Simulation summary

Within PBEsol on rescaled r2SCAN geometries, the Ru_Cu-O_i pair in Cu (#225) (108 atoms in the defect-free supercell) (remark: not checked against measurements; only an order of magnitude, with no vibrational entropy) is found to have a log₁₀ K$_{pair}$ at 100 °C (dilute-limit equilibrium ratio of pair concentration to the product of isolated-solute concentrations, all per host atom) of 1.7 and a log₁₀ K$_{pair}$ at 400 °C (dilute-limit equilibrium ratio of pair concentration to the product of isolated-solute concentrations, all per host atom) of 1.6.